First-principles data

We ran DFT (r2SCAN) on tetragonal Y2NiAuC [No. 123] and found that its permittivity at 633 nm (ε1) is -1.6 and its permittivity at 633 nm (ε2) is 13. We ran DFT (r2SCAN) on orthorhombic Ba4AgAu3 [No. 25] and found that its elastic constant (C44) is 15.8 GPa, its elastic constant (C55) is 13.0 GPa and its elastic constant (C66) is 16.2 GPa. When monoclinic Ba2AcIrO6 [No. 12] is calculated with DFT (r2SCAN), the volume is 16 Å³ per atom. We ran DFT (r2SCAN) on monoclinic SrMg3Ag2 [No. 12] and found that its electrons per atom (filled shells, Ag 4d) is 9.9 and its band centre from the Fermi level (filled shells, Ag 4d) is -5.25 eV. When monoclinic MgRuPt6 [No. 12] is calculated with DFT (r2SCAN), the volume is 15 Å³ per atom. We ran r2SCAN+rVV10 shifted to the HSE06 gap on orthorhombic CsTmZnTe3 [No. 63] (remark: 4f levels left out) and found that its theoretical onset above band gap is 0.32 eV, its onset of direct absorption at 10 per μm is 2.99 eV, its direct absorption at 589 nm is 0.00 per μm and its efficiency of an ideal solar cell 0.5 μm thick by direct absorption is 13.5 %. We ran hybrid DFT (HSE06) on Mn3CrO8 [R-3m] and found that its theoretical least direct gap is 2.32 eV. We ran DFT (r2SCAN) on tetragonal TiVH4 [No. 123] and found that its permittivity at 633 nm (ε1) is -1.8 and its permittivity at 633 nm (ε2) is 18. We ran r2SCAN+rVV10 on orthorhombic NaCa3Sb2H [No. 71] and found that its electron mass (along c) is 0.52 m_e, its electron mass (along b) is 0.58 m_e and its electron mass (along a) is 1.0 m_e. When orthorhombic Li3RhH6 [No. 62] is calculated with DFT (r2SCAN), the gap slope with pressure is -42.5 meV/GPa, the theoretical gap slope with log volume is 1.65 eV, the theoretical least direct gap slope with log volume is 0.55 eV and the hydrostatic bulk modulus is 38.7 GPa. We ran r2SCAN+U on cubic Sr2ZnFeO6 [No. 225] and found that its magnetic moment is 0.4 μB per atom. We ran DFT (r2SCAN) on VRuRh2 [P4/mmm] and found that its electrons per atom (filled shells, V 3d) is 3.8, its band centre from the Fermi level (filled shells, V 3d) is -2.24 eV, its electrons per atom (filled shells, Ru 4d) is 7.2, its band centre from the Fermi level (filled shells, Ru 4d) is -2.78 eV, its electrons per atom (filled shells, Rh 4d) is 8.2 and its band centre from the Fermi level (filled shells, Rh 4d) is -3.21 eV.